At the r2SCAN+rVV10 level, the etch step *Mg + *OH + HBr(g) → *Mg-Br + H2O(g) (HBr turning OH into H2O; once the site has reacted with 1 HBr) on (100) face of MgO with no preadsorbed species (1.41 nm² cell) (remark: not checked against measurements; a barrierless path may exist) shows an activation energy from the adsorbed state of 1.01 eV, a barrier height relative to the separated reactants of 0.31 eV, an Ea,rev (from adsorbed products) of 0.03 eV and an overall activation barrier including desorption (largest uphill energy difference from any state to a later one) of 1.26 eV.
According to HSEsol, Ta at the Ga position (TaGa) in gallium(III) nitride (GaN) (in its lowest form at each charge) (remark: not checked against measurements) has an E(1+/2+) - E_VBM of 2.93 eV, a dε(+2/+1)/dP, referenced to the VBM of -4 meV/GPa and a pressure derivative of the (+2/+1) level depth below the conduction-band minimum of 41 meV/GPa.
At the HSE06-D3(BJ)//r2SCAN+rVV10 level, the reaction RuCp2 → C10H9Ru* + H* (by C-H scission, and then H2O leaves to the gas, taking the surface's OH with it; RuCp2 = bis(cyclopentadienyl)ruthenium) on Cu2O(100) slab with 5.6 bridge-bonded OH per nm² (native Cu oxide model) (1.43 nm² cell) (remark: not checked against measurements) shows a ΔE, separated reactants → separated products of -0.48 eV.
According to r2SCAN, a Zn atom (bonded to 4 O; 3.24 Å from the defect) at an O vacancy holding two H (charge 0; as two H on metals; the missing O was bonded to 2 In and 1 Zn; nearest metals In at 2.1 Å, In at 2.1 Å, Zn at 2.2 Å, In at 3.2 Å and Zn at 3.2 Å) in amorphous In-Ga-Zn oxide (In:Ga:Zn = 5:1:3) (remark: not checked against measurements; a learned potential made the glass; with the core hole its sign may differ) has a Zn 1s binding energy shift in the initial-state approximation, relative to the Zn mean in the pristine film of 0.08 eV and a change in the atom's initial-state Zn 1s binding energy on introducing the defect of -0.11 eV.